compound & system & functional & remark & E$_{rem}$, lowest value among the sites found, any ligands sourced from the surface [eV] \\
\hline
O-covered Al(110) at a coverage of 17.8 O atoms/nm², starting from the clean surface & removal of one surface atom as Al(g), lateral cell area of 0.90 nm² & RPBE//r2SCAN+rVV10 & not checked against measurements; a rebuilt layer, which a real surface needn't reach; an upper bound & 3.42 \\
Si(111):H with one H on every top-layer Si atom, plus 5.2 adsorbed H per nm² & removal of one surface atom as SiH2(g), lateral cell area of 1.15 nm² & HSE06//r2SCAN+rVV10 & not checked against measurements; a rebuilt layer, which a real surface needn't reach; an upper bound & 2.74 \\
F-covered Cu(110) at a coverage of 2.8 F atoms/nm², starting from the clean surface & removal of one surface atom as CuF(g), lateral cell area of 0.72 nm² & rev-vdW-DF2//r2SCAN+rVV10 & not checked against measurements; an upper bound & 3.74 \\
m-HfO$_{2}$($\bar{1}$11), initially bare, θ(HBr) = 10.7 nm⁻² & removal of one surface atom as HfBr4(g), lateral cell area of 1.31 nm² & HSE06//r2SCAN+rVV10 & not checked against measurements; a rebuilt layer, which a real surface needn't reach; an upper bound & 1.51 \\
2×1-reconstructed Si$_{0.5}$Ge$_{0.5}$(100) surface, one H per dimer atom, after 6.5 H per square nanometre are replaced by I & removal of one surface atom as GeI4(g), lateral cell area of 1.23 nm² & HSE06//r2SCAN+rVV10 & not checked against measurements; an upper bound; one random arrangement of the alloy & 5.14 \\